| crystal | space group | case | method | remark | result | experimental value |
|---|---|---|---|---|---|---|
| La2TiO5 | C2/c | - | HSE06 hybrid DFT | - | calculated lowest direct bandgap 5.81 eV; ρ 5.02 g cm⁻³; energy above the convex hull of competing phases 38 meV/atom | La2TiO5 (Pnma): density 5500 kg/m³ |
| AgCd11Zn4Te15Br | Cm, No. 8 | spin polarization neglected | HSEsol | - | formation energy -0.53 eV per atom | - |
| Ni8Cu3Ga4Sn2Ge2 | Pm | - | r2SCAN meta-GGA | −0.94 eV and −0.97 eV on other faces | r2SCAN adsorption energy of H relative to that of CH3 -1.24 eV | - |
| SmAg2In | Fm-3m | - | r2SCAN meta-GGA | - | formation energy -0.43 eV per atom | - |
| Ba5Ge3 | P4/ncc, No. 130 | (1 0 2) slab | DFT (PBEsol) | - | E_surf 0.50 J m⁻² | - |
| LaErO3 | Pnma | - | r2SCAN meta-GGA | - | formation energy -3.83 eV per atom | - |
| wurtzite ZnS | P63mc, No. 186 | - | r2SCAN meta-GGA | - | magnetization M 0.00 μB per atom | - |
| Au2Ti6N5 | R-3m, No. 166 | - | r2SCAN meta-GGA | with spin-orbit coupling | energy above the convex hull of competing phases 34 meV/atom | - |